Calculated properties

1. β-Ga2O3 (C2/m) with F on 2.78% of the O sites (1.6×10²¹ cm⁻³), periodic array of neutral dopants, site beside 3 Ga (1 of them tetrahedral), at the undoped r2SCAN lattice, site symmetry m, no spin-orbit coupling: TASK on r2SCAN geometries (remark: the same calculation in HSE06 missed its lab check; another form is close in energy, and other methods may prefer it) optical effective mass along a (undoped host with as many electrons in rigid bands) 0.517 m_e, optical effective mass along b (undoped host with as many electrons in rigid bands) 0.482 m_e, optical effective mass normal to a and b (undoped host with as many electrons in rigid bands) 0.480 m_e
2. gas-phase dissociation FeCp(CO)2⁺ → Fe(CO)2⁺ + Cp: ωB97M-V//ωB97X-D3(BJ) (remark: not checked against measurements) dissociation energy at 0 K 3.29 eV
3. molybdenum [Im-3m, No. 229], free-standing (100) nanofilm (thickness 0.95 nm), 6 ML thick: PBEsol on rescaled r2SCAN geometries (remark: not checked against measurements) excess energy over the bulk crystal (0 K) 0.721 eV/atom, excess energy per nominal surface area (0 K) 3.54 J/m²
4. LaCu2 [P6/mmm]: HSE06 hybrid DFT (remark: not checked against measurements) product ρλ of resistivity and mean free path (constant mean free path, along a) 10.0 ×10⁻¹⁶ Ω m², product ρλ of resistivity and mean free path (constant mean free path, along c) 16.2 ×10⁻¹⁶ Ω m², product ρλ of resistivity and mean free path (constant mean free path, averaged over directions) 11.5 ×10⁻¹⁶ Ω m²